Calculated properties

Formula & Symmetry & Case & Functional & Density of states within about 0.4 eV of the Fermi level [states/eV per atom] \\
\hline
Sr₅Si₂Se & P4/mmm & La substituting for Sr (La_Sr) (4-fold site), 20% La-doped & PBEsol & 0.698 \\